Simulation summary

When BeZnSe2 in Pna21 is calculated with TPSSh, the theoretical widest gap near the Fermi level is 3.415 eV and the theoretical gap between filled and empty levels is 3.415 eV.
We ran DFT-PBEsol on Ge replacing Ga (Ge(Ga)) (site 2 of 3) in As7Ga6In in Imm2, #44 (1 out of 12) (remark: doubtful) and found that its substitution energy is 1.2 eV.
We ran r2SCAN+D3(BJ) on Ag2O6TeZn2 (010) in C2/m, #12 (d_slab = 9.2 Å) and found that its surface energy is 0.9 J/m2.
When AsInMgSe in R3m, #160 is calculated with DFT-r2SCAN, the volume is 28 Å³/atom.
When Ir3LaMg3Y2 in Amm2, #38 is calculated with vdW-DF-C09, the density of states within about 0.2 eV of the Fermi level is 0.511 states/eV per atom.
When HfO3Pb (010) in P21/m, #11 (d_slab = 8.6 Å) is calculated with DFT-PBEsol, the ionization potential is 5.3 eV.
We ran r2SCAN+SOC on a neutral Ca-on-Zn antisite defect (Ca(Zn)) (5-fold site) in Au4Ca2SnZn3 in P-4m2, #115 (supercell size: 30 atoms, reference: pure elements) (remark: doubtful: it includes the strain energy of another functional's geometry) and found that its formation energy is 0.6 eV.
When Br3InSn (10-10) in R-3, #148 (d_slab = 4.5 Å) is calculated with DFT-HSE06, the theoretical smallest direct gap is 3.658 eV.
We ran DFT-r2SCAN on HfTaZr in P3m1, #156 (remark: doubtful) and found that its theoretical band gap is 0.0 eV.
We ran DFT-HSE06 on Cd replacing Mg (Cd(Mg)) (15-fold site) in CaMg6Zn6 in P6/mmm, #191 (1 out of 18) and found that its density of states within about 0.4 eV of the Fermi level is 0.270 states/eV per atom.
We ran PBE0 on In replacing Ge (In(Ge)) in melilite-type Ba2Ge2MgO7 (1 out of 4) and found that its theoretical widest gap near the Fermi level is 2.836 eV, its net spin moment of the cell is 1 μB and its largest spin moment on one atom is 0.834 μB.
When S replacing N (S(N)) in BiNSr3 in Pm-3m, #221 (1 out of 7) is calculated with r2SCAN+rVV10, the substitution energy is -1.8 eV.